Simulation summary

According to r²SCAN, a (20-21)-oriented W2OsN surface (No. 187) has a specific surface energy of 3.47 J m-2.
At the r2SCAN+rVV10 level, Sr6Mg2Sb2Te5 (No. 166) shows a formation energy per atom of -1.64 eV/atom.
At the r²SCAN level, SrCaHf2O6 (No. 148) shows a V/N of 14.1 Å3/atom.
According to r²SCAN, a (601)-oriented Ca5Mg4N6 surface (No. 12) has a specific surface energy of 0.95 J m-2.
According to r2SCAN+rVV10, BiInO2(OH)2 (No. 8) has a magnetic moment of 0.00 μB per atom.
According to a learned potential, on slabs that it relaxed and DFT didn't, L12 TiPt3 (Pm-3m) has a mean surface energy γ of the equilibrium morphology (slabs relaxed by ML force field, not by DFT) of 2.53 J m-2, a surface area share of the dominant form in the equilibrium morphology (slabs relaxed by ML potential, not DFT) of 72 %, a flatness of the Wulff construction from slabs optimized with a machine-learned interatomic potential and not with DFT of 1, an elongation of the equilibrium crystal shape from slabs relaxed with a machine-learned potential rather than DFT of 1 and a sphericity Ψ of the Wulff construction from slabs optimized with a machine-learned interatomic potential and not with DFT of 0.92.
According to r²SCAN, HeY8N8 (No. 216) (NSP calculation) has a V/N of 14.1 Å3/atom.
According to the study of adsorption in HSE06+D4 (starting from r2SCAN's structures), a (001)-oriented CaCu2O4 surface (No. 88) (slab: large) has an E_ads of OH (HSE06+D4) of 0.95 eV.
According to r2SCAN+rVV10, a (120)-oriented ordered In0.5Al0.5P surface (No. 26) has a specific surface energy of 0.89 J m-2.
According to r²SCAN, ReAu3AlSi (P4/nmm) has a shear modulus of elasticity of 67 GPa and an E-modulus of 180 GPa.
According to r²SCAN, Ge3TeO9 (No. 14) has a V/N of 15.4 Å3/atom.
According to r²SCAN, VPt (No. 123) has a magnetic moment of 0.00 μB per atom.
According to GGA-PBEsol, a (10-12)-oriented La3Mg3Ni2Al surface (No. 189) (NSP calculation) has a work function of 3.02 eV.
According to r2SCAN+rVV10, AlSbO4 (I41md) has a shear modulus of elasticity of 132 GPa and an E-modulus of 331 GPa.
According to r²SCAN, a (110)-oriented TiMnSi2 surface (No. 55) has a work function of 4.16 eV.
According to r²SCAN, ThNi2Ge2 (No. 139) has a magnetic moment of 0.00 μB per atom.